Calculated properties

Q: What does r2SCAN+SOC give for ordered WTiSi1.5Ge0.5 [Pm]?
A: The DOS within ~0.2 eV of EF is 0.458 states/eV per atom.

Q: What does DFT-HSE06 give for NiCu4 [I4/m]?
A: The DOS within ~0.2 eV of EF is 0.286 states/eV per atom.

Q: What does DFT (LDA) give for the Ni-Ag-In compound NiAgIn [Imma]?
A: The DOS within ~0.2 eV of EF is 0.441 states/eV per atom.

Q: What does DFT-r2SCAN give for ordered Zr0.5Ti0.5Si [Pmc21]?
A: The DOS within ~0.2 eV of EF is 0.279 states/eV per atom and the energy relative to the Pmn21 phase is 22.44 meV per atom.

Q: What does DFT-HSE06 give for Hf2TiAlC4 [Pmmm]?
A: The DOS within ~0.2 eV of EF is 0.259 states/eV per atom.

Q: What does DFT-HSE06 give for CdPd2Cu [Fm-3m] (on the lattice of ZnPd2Cu)?
A: The DOS within ~0.2 eV of EF is 0.123 states/eV per atom.

Q: What does DFT-HSE06 give for Ta2Nb2CN [P3m1] ((0001) in-plane biaxial strain of -2%)?
A: The DOS within ~0.2 eV of EF is 0.327 states/eV per atom, the total energy per atom referenced to zero strain is 18.67 meV per atom and the mean in-plane stress (negative in compression) is -11.43 GPa.

Task: estimate the DFT-HSE06 result for the Ta-Ni-Cu compound TaNi6Cu [P-6m2].
Answer: DOS within ~0.2 eV of EF 0.283 states/eV per atom

Task: estimate the DFT-r2SCAN result for NiPtSb2 (nickel platinum antimonide) [P-3m1].
Answer: DOS within ~0.2 eV of EF 0.526 states/eV per atom and mean magnitude of the group velocity on the Fermi surface 6.518 10⁵ m/s

Q: What does HSE12s give for HfTe [P-6m2]?
A: The DOS within ~0.2 eV of EF is 0.091 states/eV per atom.

Task: estimate the DFT-HSE06 result for the Nb-Rh compound NbRh2 [P63/mmc].
Answer: DOS within ~0.2 eV of EF 0.726 states/eV per atom

Task: estimate the r2SCAN+rVV10 result for BaCu2Si [R-3m].
Answer: DOS within ~0.2 eV of EF 0.406 states/eV per atom and mean magnitude of the group velocity on the Fermi surface 5.858 10⁵ m/s

Q: What does BEEF-vdW give for ScPtAg [I4mm]?
A: The DOS within ~0.2 eV of EF is 0.523 states/eV per atom and the mean magnitude of the group velocity on the Fermi surface is 4.462 10⁵ m/s.

Q: What does DFT-PBEsol give for ZrV2CN2 [Imm2] (in the ZrNb2CN2 lattice)?
A: The DOS within ~0.2 eV of EF is 0.730 states/eV per atom, the Drude ħω_p (rms average over x, y and z) is 4.190 eV and the (ρλ)_avg over directions is 9.555 10⁻¹⁶ Ω m².

Task: estimate the DFT (LDA) result for WGe2 [I4/mmm] (+1% biaxial strain in the (001) plane).
Answer: DOS within ~0.2 eV of EF 0.268 states/eV per atom, mean magnitude of the group velocity on the Fermi surface 4.472 10⁵ m/s, total energy per atom referenced to zero strain 3.834 meV per atom and mean in-plane stress (negative in compression) 4.325 GPa

Q: What does PBEsol+SOC give for ordered Sn0.25Si0.25Ge0.5 [P3m1] (4.5 GPa)?
A: The DOS within ~0.2 eV of EF is 0.121 states/eV per atom.